First-principles data

## transition state of the gas-phase abstraction Al(CH3CH(CH3)O)(CH3)2 + Cl → Al(CH3CH(CH3)O)(CH2)(CH3) + HCl, via the spin-doublet route
ωB97X-D3(BJ) results
imaginary frequency ν‡ (absolute value): 215 cm-1
d(Al–Cl) of the additional bond between the reactants: 2.68 angstrom
Mayer bond order for the additional inter-reactant Al-Cl bond: 0.32
overall charge on the first reactant's atoms by Hirshfeld (stockholder) partitioning: 0.06 e
net spin population on the first reactant fragment: 0.86

## uncoated GaN(10-10) substrate, ordered monolayer of the sulfonic acid C6H6O3S (R-SO3H → RSO3* + H*, R = phenyl, H* on a surface anion), molecular coverage 3.04 nm⁻², 1 per periodic cell
BEEF-vdW on rev-vdW-DF2 geometries results
remark: this kind of calculation missed its lab check; such changes were mostly too negative
Φ_coated − Φ_uncoated (step in E_vac at zero band bending): -1.12 eV

## zinc-blende GaP [F-43m], Hf on Ga's site, net spin 1 μB at charge 0 and 2 μB at charge -1
DD-r²SCAN results
ΔQ in the one-dimensional configuration coordinate diagram (0/-1): 1.05 amu^½ Å
peak atomic displacement for the 0/-1 charge-state pair: 0.04 angstrom

## amorphous gallium zinc oxide with an atomic Ga:Zn ratio of 1:5, H atom (neighbours Zn at 1.63 Å (which has 3 O), Zn at 1.71 Å (3 O); nearest O at 2.49 and 2.79 Å) at an O vacancy holding one H (charge 0; as H on metal; the missing O was bonded to 5 Zn; nearest metals Zn at 2.0 Å, Zn at 2.2 Å, Zn at 2.2 Å, Zn at 2.4 Å and Zn at 2.5 Å)
LAK on r²SCAN geometries results
remark: not checked against measurements; a learned potential made the glass; it may ionize in a larger cell; this form is never the stable one in HSE06
A_iso(¹H): 47.4 MHz
principal value of A(¹H) with the smallest magnitude: 44.5 MHz
¹H hyperfine interaction along the principal axis of second-strongest coupling: 44.7 MHz
largest-magnitude principal value of the ¹H hyperfine tensor: 52.9 MHz

## YAG (Y3Al5O12) [Ia-3d], Pd on Al's site, on the 16a site with 6 O neighbours at a mean 1.92 Å
HSE06 hybrid DFT results
Pd–O nearest-neighbour bond length for charge -2: 2.22 angstrom
Pd dopant offset from the lattice site at q = -2: 0.01 angstrom
Pd–O nearest-neighbour bond length for charge -3: 2.05 angstrom
Pd dopant offset from the lattice site at q = -3: 1.05 angstrom

## amorphous gallium zinc oxide with an atomic Ga:Zn ratio of 2:1, O atom (bonded to 2 Ga and 1 Zn; 3.33 Å from the defect) at interstitial H (charge +1; as a hydroxyl; nearest metals Ga at 2.3 Å, Ga at 2.6 Å, Ga at 2.7 Å, Ga at 3.1 Å and Ga at 3.3 Å)
LAK on r²SCAN geometries results
remark: such values missed their lab check; a learned potential made the glass; includes a lasting rearrangement of the glass
C_Q (e²qQ/h) of ¹⁷O: 5.58 MHz

## cubic La2O3 [Ia-3], interstitial Pd, in the growth that favours it most, with chemical potentials relative to the elements of 0 eV for Pd
r²SCAN with HSE06 band edges results
remark: a lower state may be missing; not checked against measurements
defect formation energy at the valence band maximum (q = +3): -2.99 eV
defect formation energy at the valence band maximum (q = +2): -1.90 eV
defect formation energy at the valence band maximum (q = +1): 0.16 eV
defect formation energy at the valence band maximum (q = 0): 2.21 eV
defect formation energy at the valence band maximum (q = -1): 6.73 eV
defect formation energy at the valence band maximum (q = -3): 15.14 eV

## Si2H6(ads) → SiH3SiH2(ads) + H(ads) on Si-terminated PtSi(011), axes b < a < c, at an F precoverage of 5.1 nm⁻², in-plane cell area 1.58 nm²
optB88-vdW//rev-vdW-DF2 results
remark: not checked against measurements; it may split as it lands
reaction energy relative to isolated adsorbed species, without coadsorbate interactions: 0.12 eV

## loss of one H atom from adsorbed AlH(CH3)2Cl to the Al/Ru-terminated RuAl(110) surface, leaving Al(CH3)2Cl* and H*
optB88-vdW//rev-vdW-DF2 results
remark: this method puts whole depositions too far uphill
reaction energy relative to isolated adsorbed species, without coadsorbate interactions: -0.54 eV

## shorted metal-ferroelectric-metal structure of Pca2_1 ZrO2(111) with Ru(0001) as top and bottom electrodes, 6 cation planes thick, hcp Ru strained to fit the film, abrupt single-domain model, polarization counted from cubic fluorite, with 1 O added for each outermost cation at its top interface, polarized away from the top interface, at the interface that the polarization points away from
r²SCAN+rVV10 results
remark: not checked against measurements; the film reconstructed here
interplanar distance from the film's interfacial cation layer to the nearest electrode plane: 3.58 angstrom
out-of-plane buckling of the electrode's atomic layer adjacent to the film: 0.15 angstrom
Bader charge per unit area of the electrode half nearer the interface: 7.77 e/nm²
avg. Bader charge, outermost film O: -1.06 e
greatest out-of-plane protrusion of the film's O atoms past its interfacial cation layer: 2.39 angstrom

## C-doped GaAlAs2 (P-4m2, 6.25% of Ga sites substituted, 6.8×10²⁰ cm⁻³), ordered alloy, periodically repeated neutral dopants, lattice constants fixed at the undoped r2SCAN values, no SOC
TASK on r²SCAN geometries results
remark: not checked against measurements
doping-induced valence band edge shift (aligned at the host cores): -0.003 eV
fraction of spectral weight preserved at the valence band edge: 97 %
projection of the VBM state onto C: 0.5 %
exchange splitting of the valence band maximum (minority minus majority spin): 0.014 eV

## amorphous In-Ga-Zn oxide (In:Ga:Zn = 5:1:3), O atom (bonded to 2 In and 2 Zn; 2.79 Å from the defect) at an O vacancy holding one H (charge -1; as H on metal; the missing O was bonded to 2 In, 1 Ga and 1 Zn; nearest metals Ga at 1.8 Å, In at 2.1 Å, In at 2.2 Å, Zn at 2.2 Å and In at 3.5 Å)
LAK on r²SCAN geometries results
remark: such values missed their lab check; a learned potential made the glass; it may ionize in a larger cell; metals trap two of the electrons, and in HSE06 such forms are almost never as stable as charge +1
C_Q (e²qQ/h) of ¹⁷O: 3.87 MHz

## amorphous SiOₓ with x = 1.5 (modelled as Si44O66), one NH3 molecule, at one cell's bottleneck, in a ring of 10 Si and 4 O atoms, centred 1.7 Å from the nearest atom of the undisturbed glass, closest contact H to O 1.98 Å
transition-state theory on r²SCAN+rVV10 results
remark: not checked against measurements; the glass is a bond-switching model; may hold only below about 10^3 Pa; for the intact gas, which may also react with the glass; a lower path may be missing; uncertain by an order of magnitude or more; a real film may be far more permeable
base-10 logarithm of the gas permeability of that cell in mol/(m·s·Pa) at 25 °C in the dilute limit: -27.5

## interstitial hydrogen in amorphous indium aluminum zinc oxide (In:Al:Zn = 3:1:2), number of atoms: 154, sample index: 4
HSE06 hybrid DFT results
remark: a learned potential made the glass; not checked against measurements; the RPA puts such levels lower in energy
(+1/-1) transition level below the conduction band minimum (most stable site for each charge state, hydride only for charge -1): -1.02 eV
depth of the thermodynamic transition level ε(+1/-1) below the CBM, using the most stable site for each charge: -0.58 eV

## vapor-phase conversion of WOF4 and SiCl4 into WOClF3 and SiCl3F by exchange of ligands
ωB97M-V//ωB97X-D3(BJ) results
Eckart tunneling correction factor for the highest transition state at 100 °C: 1
Eckart tunneling correction factor for the highest transition state at 200 °C: 1
Eckart tunneling correction factor for the highest transition state at 300 °C: 1
Eckart tunneling correction factor for the highest transition state at 400 °C: 1

## monoclinic HfO2 [P21/c], S on O's site next to Ta on Hf's site, charge -1, spin 1, on the O site with 3 Hf at a mean 2.08 Å, about C1 symmetry, nucleus: Ta with 6 O at 2.14 to 2.24 Å and 1 S at 2.33 Å, part of the defect and with the most spin
HSE06 hybrid DFT results
remark: transition-metal guests' couplings missed their lab check; much of the isotropic part may be the PAW potential's error; the PAW potential made test molecules' isotropic parts too large; the orbital term is left out, and may be large; the isotropic part lacks core polarization; in a test radical the isotropic part was over 25% off the all-electron value
isotropic hyperfine interaction parameter for tantalum-181: -377 MHz